* LiCa2NSe (space group P4/mmm, #123), C_N, 1 in 8: DFT (r2SCAN) net μ_spin per cell 1 Bohr magnetons, maximum spin magnetic moment on a single atom 0.525 Bohr magnetons
* Rh2PdSi2 (space group P4/mbm, #127): hybrid DFT (HSE06) (remark: doubtful: it includes the strain energy of another functional's geometry) ΔEf -0.9 eV atom⁻¹